With RPBE on rescaled r2SCAN geometries, we obtain for (100) cleavage through a layer of substitutional Mn on Mo sites in Mo [Im-3m] (1 Mn per 4 primitive in-plane unit cells (planar density 2.52 × 10¹⁴ cm⁻²), electrically neutral cell, fracture plane between layers initially 1.58 Å apart) (remark: the same calculation in r2SCAN missed its lab check; may be of another magnetic state) a relaxed ΔW_sep per Mn atom (bulk-to-surface E_seg, negative if embrittling) of -1.01 eV and a relaxed (W_sep − W_sep,pure)/W_sep,pure of -6.8 %.